Task: estimate the HSE06 result for RbH2PO3S in Cm, No. 8 (keeping the KH2PO3S lattice).
Answer: mean distance to the nearest neighbour 1.497 Å and mean distance from the Rb site to its 5 nearest neighbours 3.007 Å

Q: What does TM give for Sc5GaN6 in Cm (remark: doubtful)?
A: The mean electron mass is 0.90 m_e.

Q: What does r²SCAN give for MgAu2SiSe4 in I-42m, No. 121 (remark: doubtful: the gap is so narrow that the bands may be inverted)?
A: The hole mass (harmonic mean over directions) is 0.130 m_e.

Task: estimate the SevenNet-0 (machine-learned potential) result for Sc6Al2NO in Fm-3m, No. 225.
Answer: lowest optical phonon at the zone centre (negative if imaginary) -123.0 cm⁻¹

Q: What does HSE06 give for SrCaRh4Sn4 in Cmmm, No. 65?
A: The energy of formation is -0.74 eV/atom.

Task: estimate the HSE06 result for RhCu in P4/mmm.
Answer: calculated band gap 0.00 eV

Q: What does r²SCAN give for CsYSnCl6 in P312 (-2.25% biaxial strain in the (0001) plane)?
A: The calculated smallest direct gap is 4.401 eV.

Q: What does PBEsol give for Ni2In in Fd-3m (remark: without LO-TO splitting)?
A: The top optical phonon is 335 cm-1.

Q: What does r2SCAN+rVV10 give for MoCu2 in C2/c, No. 15?
A: The density of states within about 0.2 eV of the Fermi level is 0.592 states/eV per atom.

Q: What does PET-OMat-S (machine-learned potential) give for B4P3Sb in P3m1, No. 156 (+1% strain applied along the [1-100] axis)?
A: The volume is 13.4 Å³/atom.

Q: What does PBEsol give for Cr5S4 in I4/m, No. 87 (remark: not the ground state; without LO-TO splitting)?
A: The top optical phonon is 453 cm-1.

Q: What does PET-OMat-S (machine-learned potential) give for Sn6STe5 in P-3m1 (at 1 GPa) (remark: without LO-TO splitting)?
A: The top optical phonon is 186 cm-1.